With PET-OMAD-S (machine-learned potential), we obtain for TaW in Cmmm (uniaxial [100] strain of +1.5%) an energy relative to the unstrained cell of 1.906 meV/atom and a uniaxial stress, positive in tension of 2.496 GPa.
With PBE+D3(BJ), we obtain for Sb4Se3Te3 in P-1 ((001) plane strained biaxially by +1%) (remark: doubtful: it relaxed to a cell whose proportions differ from the given one's by over 8%) an energy relative to the unstrained cell of 1.302 meV/atom and a mean in-plane stress, positive in tension of 0.734 GPa.
With r2SCAN meta-GGA, we obtain for InGaSe2 in I222 ((001) plane strained biaxially by +1.2%) an energy relative to the unstrained cell of 1.379 meV/atom and a mean in-plane stress, positive in tension of 0.754 GPa.
With DFT (PBEsol), we obtain for In4GaAs5 in Imm2 (+0.75% shear strain between [010] and [100]) an energy relative to the unstrained cell of 0.071 meV/atom and a shear stress of 0.138 GPa.
With Stillinger-Weber (force field), we obtain for wurtzite CdS in P63mc (+2.4% biaxial strain in the (0001) plane) an energy relative to the unstrained cell of 11.87 meV/atom and a mean in-plane stress, positive in tension of 3.090 GPa.
Calculations on In4TeSe2S in Fmm2 (-3% biaxial strain in the (001) plane, other dimensions held) with r2SCAN meta-GGA yield an energy relative to the unstrained cell of 12.95 meV/atom and a mean in-plane stress, positive in tension of -2.516 GPa.
Calculations on NaCrSe2 in R-3m (-0.75% uniaxial strain along [1-100]) with MACE-MPA-0 (machine-learned potential) yield an energy relative to the unstrained cell of 0.312 meV/atom and a uniaxial stress, positive in tension of -0.624 GPa.
Calculations on SiGe in Cm (+1.6% biaxial strain in the (001) plane) with CHGNet 0.3.0 (machine-learned potential) yield an energy relative to the unstrained cell of 1.650 meV/atom and a mean in-plane stress, positive in tension of 0.719 GPa.
With DFT (PBE), we obtain for TaVO5 in Pmn21 (+3% biaxial strain in the (100) plane, other dimensions held) an energy relative to the unstrained cell of 19.16 meV/atom and a mean in-plane stress, positive in tension of 6.872 GPa.
With DFT (PBEsol), we obtain for Sr3V2O8 (strontium orthovanadate) in R-3m (uniaxial [0001] strain of +2.4%) an energy relative to the unstrained cell of 3.653 meV/atom and a uniaxial stress, positive in tension of 3.593 GPa.
Calculations on GeTiO4 in P312 ((0001) plane strained biaxially by +0.5%) with r2SCAN meta-GGA yield an energy relative to the unstrained cell of -0.076 meV/atom and a mean in-plane stress, positive in tension of 0.132 GPa.
With GFN1-xTB (tight binding), we obtain for Al3PAs2 in P3m1 (strained +4.5% in shear between [11-20] and [0001]) an energy relative to the unstrained cell of 3.558 meV/atom and a shear stress of 1.176 GPa.
With MACE-MPA-0 (machine-learned potential), we obtain for Cu2AgSn in Fm-3m (+0.75% biaxial strain in the (001) plane) an energy relative to the unstrained cell of -0.059 meV/atom and a mean in-plane stress, positive in tension of -0.073 GPa.
With DFT (PBE), we obtain for Ba2ZrTiO6 in P4/mmm (uniaxial [110] strain of +2%) an energy relative to the unstrained cell of 3.995 meV/atom and a uniaxial stress, positive in tension of 4.670 GPa.
Calculations on LaFeNi4 in P-6m2 (+2.4% biaxial strain in (11-20), no Poisson relaxation) with CHGNet 0.3.0 (machine-learned potential) yield an energy relative to the unstrained cell of 15.42 meV/atom and a mean in-plane stress, positive in tension of 6.746 GPa.
With SevenNet-l3i5 (machine-learned potential), we obtain for a sheet of CaCl2 (calcium chloride) (uniaxial strain of +3% in the sheet plane, transverse to the shortest primitive vector) an energy relative to the unstrained cell of 3.007 meV/atom and a uniaxial stress, positive in tension of 0.645 N/m.
Calculations on 2H-SiC in P63mc (-1.5% uniaxial strain along [11-20], other dimensions held) with SevenNet-l3i5 (machine-learned potential) yield an energy relative to the unstrained cell of 2.932 meV/atom and a uniaxial stress, positive in tension of -6.008 GPa.
Calculations on zinc-blende InSb in F-43m (-1.6% uniaxial strain along [111]) with DFT (PBEsol) yield an energy relative to the unstrained cell of 1.725 meV/atom and a uniaxial stress, positive in tension of -1.034 GPa.
With DFT (PBEsol), we obtain for HgZnS2 in Cm ((010) plane strained biaxially by -0.75%) an energy relative to the unstrained cell of 0.912 meV/atom and a mean in-plane stress, positive in tension of -0.758 GPa.
With PET-OMAD-S (machine-learned potential), we obtain for Sc2InAlN4 in P2/m (-3% biaxial strain in (010), no Poisson relaxation) an energy relative to the unstrained cell of 32.36 meV/atom and a mean in-plane stress, positive in tension of -17.07 GPa.
With DFT (PBE), we obtain for TiGeSi in F222 (uniaxial [001] strain of -3%) (remark: doubtful) an energy relative to the unstrained cell of 15.13 meV/atom.
With PET-OMAD-S (machine-learned potential), we obtain for Ta2O5 (tantalum pentoxide) in Cmmm ((100) plane strained biaxially by +2%) an energy relative to the unstrained cell of 15.73 meV/atom and a mean in-plane stress, positive in tension of 8.909 GPa.
Calculations on GeSiO4 in Cmmm (uniaxial [001] strain of -2.4%) with PET-OMAD-S+D3(BJ) (machine-learned potential) yield an energy relative to the unstrained cell of 8.058 meV/atom and a uniaxial stress, positive in tension of -12.86 GPa.
With PET-MAD-S 1.6 (machine-learned potential), we obtain for Sr2ZnMoO6 in Fm-3m (-2% biaxial strain in the (110) plane) an energy relative to the unstrained cell of 8.795 meV/atom and a mean in-plane stress, positive in tension of -5.843 GPa.